First-principles data

Crystal; Symmetry; Functional; Calculated maximum gap around the Fermi energy [eV]; Calculated energy gap between occupied and unoccupied states [eV]
MgAl2Se4; I-4; hybrid DFT (HSE06); 3.724; 3.724